formula, symmetry, system, method, remark, result
HgSiSF6, "P-1, No. 2", -, r2SCAN, -, ΔE_f -2.39 eV per atom
TbTiTaN4, "Pbca, No. 61", -, r2SCAN, 4f moments left out, net magnetic moment μ 0.00 μ_B/atom
NbIn5Al, "Cmcm, No. 63", -, r2SCAN, -, ΔE_f -0.06 eV per atom
Zr4TaW2Tc3C5, "P4/mmm, No. 123", -, r2SCAN, -, net magnetic moment μ 0.00 μ_B/atom
In4WO5, "P2_1/c, No. 14", -, r2SCAN, -, net magnetic moment μ 0.00 μ_B/atom
Zn2GaO3(NO3), "Ima2, No. 46", -, r2SCAN+rVV10, -, ΔE_f -1.27 eV per atom
L10 PtHg, -, (111) surface, r2SCAN, -, surface energy σ 0.90 J/m²
SrV2O4Se2, "P2_1, No. 4", -, r2SCAN, the magnetic order is undecided, largest atom-resolved magnetic moment 1.06 μ_B; magnetization 0.15 T; magnitude of the spin polarization at the Fermi level 95 %; ferromagnetic stabilization energy relative to the lowest competing magnetic order 0.0 meV per magnetic atom